First-principles data

(001)-oriented Sc4Cu3Ag surface (P4/mmm), Sc termination above Cu, Sc, Cu, Sc and Cu; r2SCAN; workfunction 3.38 eV
(10-10)-oriented NdAuSn surface (P6_3mc), AuSn termination above 2 Nd; r2SCAN; E_surf 1.32 J/m^2
Cu2MgSnTe4 (I-42m), N substitutional on Te; HSE06; acceptor ionization energy (0/-1) 0.06 eV; E_CBM - E(0/-1) 0.88 eV
4H-silicon carbide (P6_3mc), F at an interstitial site adjacent to a C interstitial; HSE06 (remark: shallow levels aren't counted); q_min (most negative stable charge) -3 e
YCuSe2 (C2/m), vacant Se site, 4i, frac. coords. 0.38 0 0.71, growth conditions minimizing the defect's E_form; r2SCAN with HSE06 band edges (remark: further charges may be stable); formation energy in the +2 charge state with the Fermi level at the valence band maximum 1.66 eV; formation energy in the +1 charge state with the Fermi level at the valence band maximum 2.56 eV; formation energy in the 0 charge state with the Fermi level at the valence band maximum 3.24 eV
(Sr0.25Ca0.75)2CuO3 (Immm), random solid solution; r2SCAN; E_form -2.38 eV per atom
Ba4Ta2O9 (P63/m), Mo on Ta's site, in the growth that favours it most; r2SCAN with HSE06 band edges; formation energy ΔEf with the Fermi level at the center of the bandgap -0.37 eV
(010)-oriented tantalum pentoxide surface (Pmmn), O termination above TaO; r2SCAN; calculated band gap at the surface 1.54 eV